| crystal | space group | system | functional | result |
|---|---|---|---|---|
| NaPd3Tl4Pb | P6/mmm | (0001) surface | r²SCAN | work function 3.37 eV |
| orthorhombic FeMnB4 | Pmc21, orthorhombic | - | r²SCAN | bulk modulus 308 GPa |